An Al-for-Ni substitution (Al_Ni) in NiO in R-3m, No. 166 (1-in-14 replacement) was studied in PBEsol (remark: doubtful: the moment doesn't fit the electron count, so bands are partly filled on this k-mesh), where its net spin magnetization integrated over the cell equals 1.615 Bohr magnetons and its maximum spin magnetic moment on a single atom equals 1.254 Bohr magnetons.

Within PBEsol, a C-for-N substitution (C_N) (site 4 of 4) in ordered Ge1.5Si1.5N4 in Imm2, No. 44 (1-in-16 replacement) (remark: doubtful) is found to have a net spin magnetization integrated over the cell of 0.496 Bohr magnetons and a maximum spin magnetic moment on a single atom of 0.121 Bohr magnetons.

A Ga-for-Si substitution (Ga_Si) in Zr3SiO8 in P-43m, No. 215 (1-in-4 replacement) was studied in PBE+U, where its net spin magnetization integrated over the cell equals 0.993 Bohr magnetons and its maximum spin magnetic moment on a single atom equals 0.043 Bohr magnetons.

A neutral Br vacancy (V_Br) in a sheet of CaBr2 (simulation box of 36 atoms) was studied in PBE, where its net spin magnetization integrated over the cell equals 1 Bohr magnetons and its maximum spin magnetic moment on a single atom equals 0.052 Bohr magnetons.

Cu substituting for Zn (site 2 of 2) in CdZn3O4 in Amm2 (16.7% Cu) was studied in PBEsol+U, where its net spin magnetization integrated over the cell equals 1 Bohr magnetons and its maximum spin magnetic moment on a single atom equals 0.749 Bohr magnetons.

A Si-for-Bi substitution (Si_Bi) in monoclinic BiVO4 (1-in-4 replacement) was studied in WC, where its net spin magnetization integrated over the cell equals 1 Bohr magnetons and its maximum spin magnetic moment on a single atom equals 0.874 Bohr magnetons.

Within PBEsol, a neutral Al vacancy (V_Al) (next to 4 As) in ordered Al0.6Ga0.4P0.6As0.4 in Cm, No. 8 (simulation box of 30 atoms) (remark: doubtful) is found to have a net spin magnetization integrated over the cell of 0.237 Bohr magnetons and a maximum spin magnetic moment on a single atom of 0.033 Bohr magnetons.

Within PBE, a neutral Si vacancy (V_Si) (next to 5 Co, 2 Ir and 6 Si) in IrCo3Si4 in R3, No. 146 (simulation box of 32 atoms) (remark: doubtful: the moment doesn't fit the electron count, so bands are partly filled on this k-mesh) is found to have a net spin magnetization integrated over the cell of 3.574 Bohr magnetons and a maximum spin magnetic moment on a single atom of 0.382 Bohr magnetons.

Within LDA, a neutral Ge vacancy (6-fold site) in gamma-Ge3N4 in Fd-3m (28-atom cell) is found to have a net spin magnetization integrated over the cell of 0.000 Bohr magnetons and a maximum spin magnetic moment on a single atom of 0.000 Bohr magnetons.

Within PBEsol, neutral antisite In on the P sublattice (In_P) (site 1 of 5) in ordered In0.8Ga0.2P in Cm, No. 8 (simulation box of 30 atoms) (remark: doubtful) is found to have a net spin magnetization integrated over the cell of 0.102 Bohr magnetons and a maximum spin magnetic moment on a single atom of 0.006 Bohr magnetons.

Within PBEsol, a neutral Al vacancy (V_Al) in AlGa2P3 in I-4m2, No. 119 (simulation box of 30 atoms) (remark: doubtful: the moment doesn't fit the electron count, so bands are partly filled on this k-mesh) is found to have a net spin magnetization integrated over the cell of 1.293 Bohr magnetons and a maximum spin magnetic moment on a single atom of 0.098 Bohr magnetons.

Within RPBE, an O-for-N substitution (O_N) (site 1 of 4) in HfSi2N4 in Cc, No. 9 (1-in-16 replacement) (remark: doubtful) is found to have a net spin magnetization integrated over the cell of 0.027 Bohr magnetons and a maximum spin magnetic moment on a single atom of 0.003 Bohr magnetons.

Within r2SCAN, a Co-for-Au substitution (Co_Au) (site 1 of 2) in Cs4AgAu3O4 in Fmm2, No. 42 (1-in-9 replacement) is found to have a net spin magnetization integrated over the cell of 2 Bohr magnetons and a maximum spin magnetic moment on a single atom of 1.719 Bohr magnetons.

Within PBEsol, a C-for-N substitution (C_N) in AlN in Fm-3m, No. 225 (1-in-16 replacement) (remark: doubtful) is found to have a net spin magnetization integrated over the cell of 0.344 Bohr magnetons and a maximum spin magnetic moment on a single atom of 0.084 Bohr magnetons.

Lu substituting for Zr (site 2 of 2) in HfZr3O8 in Amm2 (1 in 6) was studied in RPBE, where its net spin magnetization integrated over the cell equals 0.957 Bohr magnetons and its maximum spin magnetic moment on a single atom equals 0.051 Bohr magnetons.

Within r2SCAN, a neutral In vacancy (V_In) in InN (simulation box of 36 atoms) is found to have a net spin magnetization integrated over the cell of 3.075 Bohr magnetons and a maximum spin magnetic moment on a single atom of 0.539 Bohr magnetons.

A neutral N vacancy (V_N) (site 6 of 6) in ordered Ga0.5Al0.5B2N3 in Cm, No. 8 (simulation box of 36 atoms) was studied in PBE (remark: doubtful), where its net spin magnetization integrated over the cell equals 0.333 Bohr magnetons and its maximum spin magnetic moment on a single atom equals 0.030 Bohr magnetons.

In substituting for Pb in rock-salt PbTe in Fm-3m (1 in 16) was studied in HSE06, where its net spin magnetization integrated over the cell equals 1 Bohr magnetons and its maximum spin magnetic moment on a single atom equals 0.223 Bohr magnetons.

Within r2SCAN, a N-for-O substitution (N_O) (site 3 of 4) in LaScSi2O7 in C2, No. 5 (7.14% N-doped) is found to have a net spin magnetization integrated over the cell of 1 Bohr magnetons and a maximum spin magnetic moment on a single atom of 0.571 Bohr magnetons.

Within PBEsol, a C-for-N substitution (C_N) (next to 2 In and 4 Sc) in ordered Sc0.75In0.25N in I4/mmm, No. 139 (6.25% C-doped) (remark: doubtful) is found to have a net spin magnetization integrated over the cell of 0.320 Bohr magnetons and a maximum spin magnetic moment on a single atom of 0.061 Bohr magnetons.

A P-for-S substitution (P_S) (site 1 of 2) in ordered MgS0.5Se0.25Te0.25 in Imma, No. 74 (1-in-8 replacement) was studied in PBEsol+D3(BJ) (remark: doubtful), where its net spin magnetization integrated over the cell equals 0.000 Bohr magnetons and its maximum spin magnetic moment on a single atom equals 0.000 Bohr magnetons.

A S-for-Br substitution (S_Br) in ordered CsCl0.5Br0.5 in R-3m, No. 166 (1-in-7 replacement) was studied in r2SCAN, where its net spin magnetization integrated over the cell equals 1 Bohr magnetons and its maximum spin magnetic moment on a single atom equals 0.868 Bohr magnetons.

A P-for-O substitution (P_O) (site 1 of 2) in ordered Sn0.5Si0.5O2 in C2221, No. 20 (12.5% P-doped) was studied in PBE, where its net spin magnetization integrated over the cell equals 1 Bohr magnetons and its maximum spin magnetic moment on a single atom equals 0.931 Bohr magnetons.

Within PBE, a N-for-O substitution (N_O) (site 2 of 3) in GeSi2O6 in C2, No. 5 (16.7% N-doped) is found to have a net spin magnetization integrated over the cell of 1 Bohr magnetons and a maximum spin magnetic moment on a single atom of 0.304 Bohr magnetons.